DFT results

## Sc2O3 (space group P-3m1), (0001) surface, 11.1 Å film
GGA-PBEsol results
ionization potential (IP): 7.02 eV

## platinum ditelluride (PtTe<sub>2</sub>), 2D form
GGA-PBEsol results
ionization potential (IP): 4.83 eV